DFT results

perovskite SrTiO3 with 2 Nd substituting for Sr and 1 Sr vacancy per 4 formula units, lowest-energy configuration found, zero stress, space group Cm, pseudocubic axes with a ≤ b ≤ c; r²SCAN+rVV10 (remark: not checked against measurements; omits the quantum motion that keeps real SrTiO3 non-polar; includes local shifts around the defects); average polar displacement of Ti along a: 0.000 Å; average b-axis polar displacement of titanium atoms: 0.033 Å; mean polar displacement Δ_Ti along c: 0.031 Å
gaseous MnCp(NH2)⁻, quintet, anion of: amido(cyclopentadienyl)manganese; ωB97X-D3(BJ); shortest centre–ligand Mn–C bond distance: 2.451 Å; max. central atom-ligand distance d(Mn-C): 2.673 Å; distance between Mn and N: 1.940 Å; ∠Cp–Mn–N: 155 deg
gas-phase dissociation BH3(NCMe) → BH2(NCMe) + H, NCMe: acetonitrile; CCSD(T)//ωB97X-D3(BJ) (remark: not checked against measurements); bond dissociation energy (BDE) at 0 K: 3.27 eV
gas-phase reaction BiH2(NiPr2) → BiH + HNiPr2; transition-state theory on r²SCAN-D4//PBE0-D3(BJ) (remark: not checked against measurements; the products need a change of spin); log10 of the HPL rate constant k∞ in s⁻¹ at 200 °C: -0.1; log10 of the HPL rate constant k∞ in s⁻¹ at 300 °C: 2.3; log10 of the HPL rate constant k∞ in s⁻¹ at 400 °C: 3.9
rhombohedral GaInZnO4 [R3m], Au-for-In substitution; HSE06; nearest-neighbour distance d_NN of Au (neighbour: O), charge -1: 2.20 Å; Au dopant offset from the lattice site at q = -1: 0.05 Å
cluster of 4 In atoms on Ru(0001), best structure from the search, no reaction with the substrate; GGA-PBEsol (remark: the same calculation in r2SCAN+rVV10 missed its lab check; a larger cell may hold a lower, longer shape); −E_form per atom of the adsorbed cluster, relative to isolated adatoms (positive = stable): 0.11 eV; energy to remove one atom from the cluster as an isolated adatom: 0.11 eV; E_b = (E_slab + n E_atom − E_cluster/slab)/n: 3.62 eV; reaction energy for dissociation into adsorbed fragments of 2 and 2 atoms: 0.32 eV
LiTaO3 [R3c], LiNbO3-type structure, in tension along [2-1-10], other stresses relaxed; r²SCAN; interatomic distance of the most elongated Li-O neighbor pair at 8.8% strain in tension: 2.550 Å; interatomic distance of the most elongated Li-O neighbor pair at 10% strain in tension: 2.702 Å; interatomic distance of the most elongated Li-O neighbor pair at 12.5% strain in tension: 2.974 Å; interatomic distance of the most elongated Li-O neighbor pair at 15% strain in tension: 3.209 Å
dissociative electron capture by gaseous GeO2 to give GeO + O⁻; PBE0-D3(BJ)//ωB97X-D3(BJ) (remark: not checked against measurements); thermochemical threshold at 0 K: 1.55 eV